Simulation summary

| crystal | space group | case | method | remark | result |
|---|---|---|---|---|---|
| amorphous SiO₂ surface bearing 4.1 OH per square nanometer | - | etch step (*O)Si(OH)3 + H2O(g) → *OH + Si(OH)4(g) (H2O breaking the last Si-O back bond; once the site has reacted with 2 H2O), four-coordinate Si site, Si-O = 1.61/1.61/1.63/1.65 Å in the initial state, 1.63 Å bond dissociates, 1.45 nm² periodic cell | transition-state theory on RPBE//r2SCAN+rVV10 | r2SCAN+rVV10 missed its lab check on barriers; one patch of a glass that a learned potential made; one site of one small amorphous model; the surface is metastable, as it has a lower form | decadic logarithm of the barrier-crossing frequency per vacant site in s⁻¹ from the gas at 1 Torr and 250 °C -13.8; decadic logarithm of the barrier-crossing frequency per vacant site in s⁻¹ from the gas at 1 Torr and 600 °C -7.3; decadic logarithm of the barrier-crossing rate constant in s⁻¹ from the adsorbed state at 25 °C -21.4; decadic logarithm of the barrier-crossing rate constant in s⁻¹ from the adsorbed state at 250 °C -7.2; decadic logarithm of the barrier-crossing rate constant in s⁻¹ from the adsorbed state at 600 °C 0.3 |
| amorphous HfO2 with 6.7 OH per nm² | - | reaction O-H* + Hf(OtBu)4 → O-Hf(OtBu)3* + tBuOH (Hf(OtBu)4 = tetrakis(tert-butoxo)hafnium) at a full inhibitor layer of ethanol (bound by EtOH + OH* → C2H5O* + H2O; 5.9 per nm²), 1.19 nm² cell, gas at 10 Pa | transition-state theory on rev-vdW-DF2//r2SCAN+rVV10 | not checked against measurements; a lower path may exist; crowded by its periodic images; from a constrained structure, not a true saddle; one patch of a glass that a learned potential made; with estimated vibrations | common logarithm of the forward reaction rate coefficient (per second, from the adsorbed state) at 250 °C -47.9 |
| self-trapped holes (a peroxide at charge +2) in amorphous InGaZnO4 | - | on atoms within a few Å of an O site at the top of the valence band, originally bonded to Ga at 1.87 Å, Zn at 1.94 Å, Zn at 2.07 Å | HISS | a learned potential made the glass; not checked against measurements, and a related check on crystals missed; one site in one model | (2+/0) charge transition level below the CBM 1.94 eV; (2+/0) charge transition level above the VBM 1.45 eV |
| W–Cl bond cleavage in adsorbed WCl on W(110), leaving W* and Cl* | - | - | harmonic transition-state theory on RPBE//rev-vdW-DF2 | - | base-10 logarithm of the forward reaction rate constant in s⁻¹ at 200 °C 4.3; base-10 logarithm of the forward reaction rate constant in s⁻¹ at 300 °C 5.7; base-10 logarithm of the forward reaction rate constant in s⁻¹ at 400 °C 6.7; common logarithm of the rate constant of the back reaction in s⁻¹ per site, at 300 °C and unit coverages 9.0 |
| ion-pair production in the gas phase (e + InH₃(OH₂) → InH₂(OH₂)⁺ + H⁻ + e) | - | - | ωB97M-V//ωB97X-D3(BJ) | not checked against measurements | thermodynamic threshold (T = 0 K) 8.13 eV |
| β-Ga2O3 | C2/m | interstitial O, charge +1, at a 3-fold site of O, C1 symmetry | r2SCAN | - | O–O bond length at the defect 1.335 angstrom; net μ_spin 1 Bohr magnetons |
| bare Ir(111) | - | C atom (bonded to 3 H and C; C-C 1.53 Å) of intact adsorbed AlEt3, coverage 0.98 per nm² | PBEsol ΔSCF on r2SCAN+rVV10 geometries | not checked against measurements; partly dissociated, with a bond stretched by over 18% | core-level C 1s binding-energy shift (relative to C bonded to 3 H and C in gaseous AlEt3, after adding the adsorbate-free surface's work function) -0.67 eV |
| wurtzite GaN with Fe on 8.33% of the cation sites | - | stress-free, one quasi-random Ga44Fe4N48 cell, single domain | HSE06 | not checked against measurements | C11 357 GPa; C12 135 GPa; C13 102 GPa; C33 386 GPa; C44 96 GPa |
| amorphous Al₂O₃ surface bearing 7.2 OH groups per nm² | - | reaction O-H* + AlMe2(OiPr) → O-AlMe(OiPr)* + CH4 (AlMe2(OiPr) = isopropoxodimethylaluminium) at a full inhibitor layer of (dimethylamino)trimethylsilane (bound by SiMe3(NMe2) + H* → SiC3H9* + C2H7N; 2.7 per nm²), less one molecule per cell,, supercell area of 1.11 nm² | optB88-vdW//r2SCAN+rVV10 | not checked against measurements; one patch of a glass that a learned potential made; the slab has a lower form | apparent barrier (transition state vs. separated reactants) -1.82 eV; surface reaction barrier starting from the adsorbed state 0.71 eV; change in transition-state energy on inhibition, inhibited minus uninhibited, most favourable site on each surface 0.00 eV; reaction energy from the separated reactants to the adsorbed products -2.78 eV; reaction energy from the separated reactants to the separated products -3.71 eV |
| Cu(Me-amd) adsorbed on Al-terminated θ-CuAl2(001) | - | Me-amd: N,N'-dimethylacetamidinate | rev-vdW-DF2 | some starts fell apart, so it may be short-lived | ΔE_ZPE upon adsorption 0.1 eV; Bader charge on the adsorbate (net) -1.28 e; work function change upon adsorption at one adsorbate per 1.46 nm² -0.71 eV; highest harmonic vibrational frequency of the adsorbate 3083 cm-1 |
| Pt(001)/P4mm-BaTiO₃(001)/Pt(001) junction in short circuit | - | 17 cation planes thick, ending in BaO, at -2% biaxial strain, fcc Pt strained to fit the film, abrupt single-domain model, planes counted from the interface that the polarization points away from | r2SCAN+rVV10 | not checked against measurements | out-of-plane polar cation–anion displacement in cation layer 13 0.22 angstrom; out-of-plane polar cation–anion displacement in cation layer 14 0.21 angstrom; out-of-plane polar cation–anion displacement in cation layer 15 0.23 angstrom; out-of-plane polar cation–anion displacement in cation layer 16 0.20 angstrom; out-of-plane polar cation–anion displacement in cation layer 17 0.28 angstrom |
| diamond (carbon) | - | substitutional Si atom, defect charge q = 0, n_def = 1 × 10^20 cm^-3, T = 300 K, RTA solution | PBEsol (partly with r2SCAN force constants) + T-matrix and Boltzmann transport | the same calculation in r2SCAN missed its lab check | ν at 50% cumulative κL 6.8 THz; phonon MFP Λ at κ_cum/κL = 50% 1300 nm |
| hydroxylated m-ZrO₂(1̄11) with 4.5 bridging OH/nm² | - | reaction O-[C5H13O2Si]* + MoO2Cl2 → O-MoO2Cl* + [C5H13O2Si]Cl* at a full inhibitor layer of trimethoxy(propyl)silane (bound by Si(nPr)(OMe)3 + H* → SiC5H13O2* + CH4O; 2.3 per nm²), less one molecule per cell,, supercell area of 1.33 nm² | optB88-vdW//r2SCAN+rVV10 | not checked against measurements | apparent barrier (transition state vs. separated reactants) -0.29 eV; surface reaction barrier starting from the adsorbed state 2.04 eV; reaction energy from the separated reactants to the adsorbed products -1.36 eV |
| Cu₂O(100) with a bridging OH density of 5.6 nm⁻², as a model of the native oxide on Cu | - | MoCl5 adsorbed on a full inhibitor layer of ethanol (bound by EtOH + OH* → C2H5O* + H2O; 5.6 per nm²), less one molecule per cell,, supercell area of 1.43 nm² | transition-state theory on optB88-vdW//r2SCAN+rVV10 | not checked against measurements; with estimated vibrations | Arrhenius activation energy Ea,des for desorption of the intact molecule, T = 400 °C 1.37 eV; 250 °C rate constant for desorption as the intact molecule, as log10(k/s⁻¹) 4.2; 400 °C rate constant for desorption as the intact molecule, as log10(k/s⁻¹) 7.2; 550 °C rate constant for desorption as the intact molecule, as log10(k/s⁻¹) 9.1 |
| zircon-type ZrSiO₄ | - | vacancy–vacancy complex (Vac_O–Vac_O), minimum-energy configuration at every charge state | HSE06 | the supercell may bias an open shell's anisotropy; its two charges lie on unlike sites or axes; not checked against measurements | defect level E(+4/+1) − Ev, hydrostatic strain with ΔV/V₀ = -1.5% 3.345 eV; defect level E(+4/+1) − Ev, hydrostatic strain with ΔV/V₀ = +1.5% 3.461 eV; ε(+4/+1) − E_VBM at -2% biaxial (001) strain 3.339 eV; ε(+4/+1) − E_VBM at +2% biaxial (001) strain 3.456 eV; thermodynamic transition level (+4/+1) relative to the valence band maximum, uniaxial stress along [100] giving -1% strain, energetically preferred orientation 3.382 eV; thermodynamic transition level (+4/+1) relative to the valence band maximum, uniaxial stress along [100] giving +1% strain, energetically preferred orientation 3.406 eV |
| diamond cubic Si | Fd-3m | interstitial N, charge -1, atom: Si with 1 N at 1.64 Å and 3 Si at 2.31 to 2.34 Å, 1.6 Å from the defect | PBEsol ΔSCF on r2SCAN geometries | such values missed their lab check; one k-point can split like atoms by about 0.3 eV; the frozen core may make Si's shifts 10 to 20% too large | Si 2p core-level shift (CLS) referenced to the ideal bulk crystal -0.62 eV |